- monoclinic ZrO2 [P21/c], Cr on Zr's site, in its lowest form at each charge: r2SCAN (remark: the supercell may bias an open shell's anisotropy; not checked against measurements) lowest principal value of the force dipole tensor at defect charge q = 0 (positive when it dilates the crystal) -14.2 eV, P2 (q = 0), elastic dipole tensor eigenvalue with P1 ≤ P2 ≤ P3 (positive for expansion) -5.4 eV, P1 in the 0 charge state (elastic dipole principal values ordered P1 ≥ P2 ≥ P3, positive for dilatation of the crystal) 0.6 eV